Calculated properties

We ran r2SCAN+rVV10 on Hg1 Sb2 (space group #141) and found that its nearest-neighbour spacing d(Sb–Sb) is 2.99 Å and its nearest-neighbour bond length d(Hg–Sb) is 3.04 Å.

We ran DFT (r2SCAN) on Cu1 In1 Y2 (space group #225) and found that its absorption cross section per particle volume (C_abs/V) for a small sphere immersed in water, 400 to 700 nm is 17 μm²/μm³ and its absorption cross section per particle volume (C_abs/V) for a small sphere immersed in water, 700 to 1350 nm is 6.5 μm²/μm³.